compound, space group, case, functional, result, experiment
hexagonal CrF₃ (chromic fluoride), P6₃/mmc, -, PBE, atomic volume 15.7 Å³ per atom, -
Ca3Cu3AsP2, P63/mmc, -, r2SCAN+rVV10, E_f -0.97 eV/atom, -
trigonal Ba₂CdH₆, P3̄m1, -, an optimally tuned hybrid (PBE-based), tuned short-range Fock exchange fraction α 31.3 %; Wannier spread Ω of the orbital used for tuning 4.34 Å², -
orthorhombic BaCo₅Sb₃, Cmcm, no spin, r2SCAN, atomic volume 17.8 Å³ per atom, -
orthorhombic Cs₂KGaP₂, Ibam, -, HSE06, calculated minimum direct band gap 1.71 eV, -
pyrite-type cobalt phosphosulphide, -, -, PBE, calculated Eg 1.14 eV, "CoPS (pyrite-type derivative, tetragonal): band gap 0.4 eV (298 K)"
tetragonal Ba₂RhO₄, I4/mmm, -, r2SCAN, ρ 6.86 g/cm³; atomisation energy per atom 5.13 eV/atom; electronic density of states at the Fermi level N(EF) 0.40 per eV per atom, -
B2 ScMg, Pm3̄m, -, PBE, ρ 2.47 g/cm³; energy relative to competing phases -4 meV/atom; atomisation energy per atom 2.85 eV/atom; electronic density of states at the Fermi level N(EF) 1.30 per eV per atom, -